At the r2SCAN level, Hf₂GaSi [P2₁/m, monoclinic] shows an imaginary part of the interband dielectric function at 0.5 eV of 24, an imaginary part of the interband dielectric function at 0.75 eV of 21, an imaginary part of the interband dielectric function at 1 eV of 21, an imaginary part of the interband dielectric function at 1.25 eV of 20, an imaginary part of the interband dielectric function at 1.5 eV of 18 and an imaginary part of the interband dielectric function at 2 eV of 18. According to r2SCAN, HfCoSi [P4/nmm, tetragonal] has an imaginary part of the interband dielectric function at 3 eV of 8.8 and an imaginary part of the interband dielectric function at 5 eV of 8.2. At the r2SCAN level, Mg₅AgIn₂Ga₂ [P4/mbm, tetragonal] shows an imaginary part of the interband dielectric function at 0.5 eV of 200, an imaginary part of the interband dielectric function at 0.75 eV of 105, an imaginary part of the interband dielectric function at 1 eV of 68, an imaginary part of the interband dielectric function at 1.25 eV of 46, an imaginary part of the interband dielectric function at 1.5 eV of 29 and an imaginary part of the interband dielectric function at 2 eV of 18. At the r2SCAN level, Mg₅Zn₄Sn [P4/mmm, tetragonal] shows an imaginary part of the interband dielectric function at 0.5 eV of 163, an imaginary part of the interband dielectric function at 0.75 eV of 74, an imaginary part of the interband dielectric function at 1 eV of 50, an imaginary part of the interband dielectric function at 1.25 eV of 24, an imaginary part of the interband dielectric function at 1.5 eV of 15 and an imaginary part of the interband dielectric function at 2 eV of 13.